Calculations on HfTi2PdNi3P4 (Pm) (at 2 GPa) with MS-B86bl yield a density of states within about 0.4 eV of the Fermi energy of 0.338 states/eV per atom. With r2SCAN+D3(BJ), we obtain for Ta3ReS6Se2 (Imm2) a density of states within about 0.4 eV of the Fermi energy of 0.350 states/eV per atom. With DFT (LDA), we obtain for S1 Se7 Sn3 Ti1 (Pm) (-2.4% biaxial strain parallel to (001), zero out-of-plane strain) a density of states within about 0.4 eV of the Fermi energy of 0.296 states/eV per atom. With DFT-PBEsol, we obtain for Fe5 Ni4 Pt4 (I4/m) a density of states within about 0.4 eV of the Fermi energy of 1.080 states/eV per atom, a spin polarization near EF of -41.92 % and a maximum local spin moment of 2.766 μ_B. With DFT-r2SCAN, we obtain for Cr1 Sb1 Ti1 (Pnma) (at the lattice parameters of ZrCrSb) (remark: doubtful) a density of states within about 0.4 eV of the Fermi energy of 0.639 states/eV per atom and a maximum local spin moment of 3.571 μ_B. Calculations on C1 Se2 (P-3m1) with SG4 yield a density of states within about 0.4 eV of the Fermi energy of 0.549 states/eV per atom. Calculations on MgScTi4Ni6 (I4/mmm) (-2.4% uniaxial strain along [110]) with DFT-r2SCAN yield a density of states within about 0.4 eV of the Fermi energy of 0.930 states/eV per atom, a strain energy per atom of 2.728 meV per atom and a stress along the uniaxial loading direction (positive for tension) of -2.749 GPa. With TASK, we obtain for As1 Mn1 Mo1 (P-43m) a density of states within about 0.4 eV of the Fermi energy of 0.358 states/eV per atom. With WC, we obtain for Al1 Mn1 (P4/mmm) (remark: not the ground state) a density of states within about 0.4 eV of the Fermi energy of 1.379 states/eV per atom and a maximum local spin moment of 1.635 μ_B. In experiments on Al1 Mn1 (τ, P4/mmm), the ordered moment is 1.94 μB (for Mn). With DFT-r2SCAN, we obtain for HfZr3Mo2Si4 (Cm) a density of states within about 0.4 eV of the Fermi energy of 0.359 states/eV per atom and an E − E(Amm2 ordering) of 0.188 meV per atom. Calculations on Cd1 Gd3 O1 (R-3m) with LDA+U+SOC yield a density of states within about 0.4 eV of the Fermi energy of 0.627 states/eV per atom, a maximum local spin moment of 6.944 μ_B and a maximum on-site orbital magnetic moment (absolute value) of 0.001 μ_B. Calculations on Ge4 Ni4 Ti3 (Immm) (pressurized to 6 GPa) with DFT-PBEsol (remark: doubtful: the average over energy may be far from the value at the Fermi level itself, and can even change the other way) yield a density of states within about 0.4 eV of the Fermi energy of 0.576 states/eV per atom. With DFT (LDA), we obtain for Ni2Si (Pnma) (-2.25% biaxial strain in the (100) plane, other dimensions held) a density of states within about 0.4 eV of the Fermi energy of 0.376 states/eV per atom. With DFT (LDA), we obtain for PtSn2Nb2S10 (P-3m1) (at 4 GPa) a density of states within about 0.4 eV of the Fermi energy of 0.275 states/eV per atom. Calculations on Br6 K1 V2 (P-31m) (without spin polarization) with vdW-DF-cx yield a density of states within about 0.4 eV of the Fermi energy of 1.215 states/eV per atom and an energy relative to the ferromagnetically initialized configuration of 974.0 meV per V atom. Calculations on Fe2 Mg1 Pd9 (I4/mmm) (ordered I4/mmm structure with 56% unlike-atom pairs) with DFT-PBEsol yield a density of states within about 0.4 eV of the Fermi energy of 0.878 states/eV per atom, a spin polarization near EF of -22.05 %, a maximum local spin moment of 3.283 μ_B and an E − E(P4/mmm ordering) of 1.665 meV per atom. With DFT-PBEsol, we obtain for Np2Te5 (P42/nmc) (+1.5% uniaxial strain along [110]) a density of states within about 0.4 eV of the Fermi energy of 1.973 states/eV per atom, a spin polarization near EF of 87.25 %, a strain energy per atom of 0.907 meV per atom and a stress along the uniaxial loading direction (positive for tension) of 0.755 GPa. Calculations on Ag2 Gd1 In1 (P4/mmm) (ordered P4/mmm structure with 67% unlike-atom pairs) with DFT-HSE06 yield a density of states within about 0.4 eV of the Fermi energy of 0.434 states/eV per atom, a spin polarization near EF of 15.72 % and a maximum local spin moment of 7.362 μ_B. With DFT-r2SCAN, we obtain for Ba5 O14 V5 (P-3m1) (+1.5% equibiaxial strain in (0001)) a density of states within about 0.4 eV of the Fermi energy of 0.269 states/eV per atom, a spin polarization near EF of 96.27 % and a maximum local spin moment of 2.041 μ_B. Calculations on Pb1 Pd4 Sc4 Sn1 (P4/m) with DFT-PBEsol yield a density of states within about 0.4 eV of the Fermi energy of 0.517 states/eV per atom. Calculations on O7 Y5 (C2/m) with DFT-PBEsol yield a density of states within about 0.4 eV of the Fermi energy of 0.126 states/eV per atom. With DFT-HSE06, we obtain for Ru4Rh2NiAl7 (C2/m) (at 3 GPa) a density of states within about 0.4 eV of the Fermi energy of 0.195 states/eV per atom. With WC, we obtain for Rh5CoAl6 (Cmmm) a density of states within about 0.4 eV of the Fermi energy of 0.355 states/eV per atom. With DFT-r2SCAN, we obtain for C2 Hf1 Mo1 N2 Ti2 (P1) a density of states within about 0.4 eV of the Fermi energy of 0.344 states/eV per atom and an E − E(Imm2 ordering) of -5.928 meV per atom. Calculations on Nb1 Sn2 (Fddd) (-0.8% equibiaxial strain in (001)) with DFT-PBEsol yield a density of states within about 0.4 eV of the Fermi energy of 0.527 states/eV per atom, a strain energy per atom of 2.135 meV per atom and a half-trace of the in-plane stress tensor (compression negative) of -1.823 GPa. Calculations on Zr5SSe5Te4 (P3m1) with vdW-DF-C09 yield a density of states within about 0.4 eV of the Fermi energy of 0.297 states/eV per atom. With SCAN, we obtain for Au1 In1 Zr1 (P4₂/mmc) a density of states within about 0.4 eV of the Fermi energy of 0.559 states/eV per atom. With DFT-HSE06, we obtain for Ir2 Mn1 Pt1 (Pmmm) (at the lattice parameters of Co₂PtMn) a density of states within about 0.4 eV of the Fermi energy of 0.695 states/eV per atom. With HISS, we obtain for Nb4Mn4Ni4Tl3Ga (P-43m) (remark: not the ground state) a density of states within about 0.4 eV of the Fermi energy of 0.499 states/eV per atom, a spin polarization near EF of -59.96 % and a maximum local spin moment of 4.274 μ_B. Calculations on C5 Ge1 Si4 Sn2 (Pmm2) (pressurized to 10 GPa) with DFT (LDA) yield a density of states within about 0.4 eV of the Fermi energy of 0.087 states/eV per atom. Calculations on Ag5 Al9 Pd1 (R3) with DFT (LDA) yield a density of states within about 0.4 eV of the Fermi energy of 0.291 states/eV per atom. With DFT (LDA), we obtain for Bi2 Mo1 Ni9 (P4/mmm) a density of states within about 0.4 eV of the Fermi energy of 0.938 states/eV per atom.